Si-terminated ZrSi2(021) surface with one Si atom at 5.6 Å depth replaced by Rh, c shortest, b longest axis (c < a < b) / rev-vdW-DF2 (remark: this method missed its lab check on pure metals) / substitution energy of Rh for Si relative to bulk Rh and bulk Si 1.03 eV
amorphous In-Zn-O with In:Zn = 5:1, Zn atom (bonded to 4 O; to 5 O without the defect; 2.81 Å from the defect) at an O vacancy holding two H (charge +2; as one H on metal and a hydroxyl; the missing O was bonded to 3 In; nearest metals In at 2.0 Å, In at 2.3 Å, In at 2.7 Å, Zn at 2.8 Å and In at 3.5 Å) / DFT-r2SCAN (remark: not checked against measurements; a learned potential made the glass; without the cell's charged background, about 0.2 eV higher per unit of positive charge; with the core hole its sign may differ) / Zn 1s binding energy shift in the initial-state approximation, relative to the Zn mean in the pristine film 0.17 eV / defect-induced initial-state shift in the Zn 1s binding energy of the same atom 0.20 eV
hcp-Ru STGB (11-22)[1-100] with Ag solute, 1 solute atom per 0.95 nm² / DFT-PBEsol (remark: only its sign in r2SCAN was checked against measurements) / effect of solute on work of separation, per solute atom, Rice-Wang (positive = cohesion-enhancing, negative = embrittling), without solute rearrangement to other surface sites -1.69 eV
aluminum adatom on nickel (100) / r2SCAN+rVV10 (remark: this method missed its lab check on barriers) / hopping barrier along the easiest diffusion direction 0.680 eV / Ea for exchange with a surface atom 1.146 eV
reactant complex of the gas-phase abstraction Rh(EtCp)(chd) + Br → Rh(cyclo[C(CHCH3)CHCHCHCH])(chd) + HBr, doublet; chd: 1,3-cyclohexadiene / ωB97M-V//ωB97X-D3(BJ) (remark: not checked against measurements) / 298 K enthalpy referenced to the isolated reactants -98.0 kJ/mol
gaseous ZrF4(NCMe), name: (acetonitrile)tetrafluorozirconium / CCSD(T)//ωB97X-D3(BJ) (remark: not checked against measurements) / vertical ionization energy 13.77 eV / adiabatic IP (cation undergoes rearrangement) 11.29 eV / anion VDE (rearranged anion structure) 2.97 eV
borophosphosilicate glass with three B and two P to 14 Si (modelled as Si28B6P4O75), reaction B-O + HBr → B-Br + H-O of one molecule with one B-O bond, at one 1.37 Å bond picked for a low transition state, with the attacked B bonded to 3 O, and the leaving O to 1 B and 1 Si at an angle of 118° to the bond, with the molecule beside it, before it reacts / r2SCAN+rVV10 (remark: the glass is a bond-switching model) / distance between the attacked B and the leaving O 1.37 Å / B···Br separation of the attacked centre and the guest molecule's Br 3.31 Å / distance between the Br of the molecule and the transferred H 1.43 Å / O(leaving)–H(transferred) distance 3.76 Å
C (space group Fd-3m), vanadium (V, which isn't a vacancy) on C's site, charge 0, spin 1/2, about D2d symmetry, nucleus: C with 4 C at 1.51 to 1.56 Å, 2.56 Å from the atom with the most spin, mean of 4 alike / r2SCAN on HSE06 geometries / ∫(ρ↑ − ρ↓) dV over the atom's Voronoi cell 0.001 electrons
CH2C(C)O* → CH2CC* + O* on Al/Cu-terminated η2-CuAl(001) (axes b < c < a) / optB88-vdW//rev-vdW-DF2 (remark: the same calculation in rev-vdW-DF2 missed its lab check; the surface itself rearranges) / barrier height from the adsorbed reactant to the transition state 1.13 eV
rhombohedral LaAlO3 (space group R-3c), P migration by the interstitial mechanism, path: the lowest for long-range travel, charge -1 / DD-r2SCAN (remark: rough, as the host's stress is far from linear; depends on the cell's size; a rival form or path lies close; not checked against measurements) / lowest principal value of the migration dipole tensor, P_saddle − ⟨P_ground⟩ with the ground state averaged over its orientations (positive when it dilates the lattice) 0.7 eV / intermediate principal value of the saddle-point elastic dipole tensor relative to the orientation-averaged ground state (positive = expansive) 7.6 eV / max. principal value of the migration dipole tensor, transition state minus orientational average of the ground state (> 0 for expansion) 16.0 eV
bixbyite In2O3 (space group Ia-3), Si on In's site next to Si on In's site, charge +2, C1 symmetry, local vibrational mode: the 2nd highest of 8 found about its light atoms, mainly a stretch of O-Si / DFT-r2SCAN (remark: further local modes may be missing) / tilt of the mode eigenvector from a ⟨110⟩ axis on the defect's Si lying farther from its nearest O 21 °
fluorinated (-111) surface of monoclinic HfO2 with 18.3 F atoms per nm², N atom (bonded to 2 C and Si, and to Hf of the surface; one of 2 alike) of intact adsorbed SiH(NMe2)3, adsorbed at a surface density of 0.76 × 10¹⁴ per cm² / r2SCAN+rVV10 (remark: the surface is metastable, as it has a lower form; a bond of the surface opens) / N–C bond length 1.49 Å / N–Si bond length 1.77 Å / r(N_ads–Hf_surf) 2.46 Å / height h above the top non-H atom of the adsorbate-free slab 1.8 Å
amorphous Ga-Zn-O with Ga:Zn = 5:1, Ga atom (neighbours O at 1.79, 1.83 and 1.83 Å; H at 1.59 Å; nearest metal Ga at 3.08 Å; 1.59 Å from the defect) at an O vacancy with two H 2.7 and 4.2 Å away (charge +2; as one H on metal and a hydroxyl; the missing O was bonded to 3 Ga; the metals nearest to the vacant site are Ga at 2.0 Å, Ga at 2.1 Å, Ga at 2.4 Å, Ga at 2.8 Å and Ga at 3.4 Å) / DFT-r2SCAN (remark: not checked against measurements; a learned potential made the glass; without the cell's charged background, about 0.2 eV higher per unit of positive charge; with the core hole its sign may differ) / Ga 1s binding energy shift in the initial-state approximation, relative to the Ga mean in the pristine film 0.23 eV / defect-induced initial-state shift in the Ga 1s binding energy of the same atom 0.14 eV
pristine molybdenum (110) substrate, C atom (in C2H6NSi; bonded to 3 H and N; one of 2 alike) of reacted SiH3(NMe2) (split into C2H6NSi (on Mo) and 3 × H (on Mo)), adsorbed at a surface density of 0.89 × 10¹⁴ per cm² / r2SCAN on r2SCAN+rVV10 geometries (remark: other products may be lower) / initial-state Bader charge of C (no core hole) 0.41 e
C-type yttrium sesquioxide, complex of an O vacancy defect and Ca substituting for Y (VO–CaY), most stable geometry for each charge state / DFT-HSE06 (remark: not checked against measurements) / V_rel (q = 0) 2.6 Å3
bare AlN(10-10), surface N atom (bonded to 4 Al; 0.1 Å below the adsorbate-free surface's top heavy atom) beside the adsorbed product of the step TiCl4 → TiCl3* + Cl*, coverage 1.08 per nm² / HSE06 ΔSCF on r2SCAN+rVV10 geometries (remark: its lab check passed, but had no case like this; the product may have lower forms) / binding energy Eb of the nitrogen 1s level with respect to the vacuum level of the surface without adsorbates (calibrated to one measured line) 401.04 eV / N 1s BE shift from the substrate signal -0.08 eV